Within r2SCAN+rVV10, a surface Rh atom (bonded to H and 9 Rh, and to Si of the adsorbate; 0.2 Å above the adsorbate-free surface's top heavy atom) beside reacted SiH(NMe2)3 (split into C6H18N3Si (on Rh) and H (on Rh)) on pristine rhodium (111) substrate (coverage 1.01 per nm²) (remark: other products may be lower) is found to have a d_Rh-H of 1.77 Å, a Rh-Rh bond length (min) of 2.69 Å, a longest Rh–Rh bond length of 2.80 Å and a distance from surface Rh to the bonded Si atom of the adsorbate of 2.30 Å.